First-principles data

uncovered Ta(110) surface, reaction Hf(NMe2)4 → Hf(NMe2)3* + NMe2* (dissociative adsorption), 1.23 nm² cell / r2SCAN+rVV10 / net Bader charge of the reacting Ta atom at the saddle point: 0.04 e / net Bader charge of the reacting Hf atom at the saddle point: 1.93 e / net Bader charge of the reacting N atom at the saddle point: -1.28 e